{"formula": "MgHfO3", "sg": "I4/mcm", "xc": "HSE", "computed min. direct gap [eV]": 3.55, "computed band gap including spin-orbit coupling [eV]": 3.51, "mass density [g cm⁻³]": 6.81, "energy relative to the most stable decomposition products [meV atom⁻¹]": 399}
{"formula": "Sr4Cu2O7", "sg": "C2/m", "xc": "r²SCAN", "incompressibility [GPa]": 78}
{"formula": "La6Mg22Al", "sg": "Fm-3m", "case": "(110) surface", "xc": "r²SCAN", "adsorption energy of intact H2 (r²SCAN) [eV]": -0.16}
{"formula": "α-GaGeTe", "xc": "HSE", "formation energy per atom [eV/atom]": -0.31}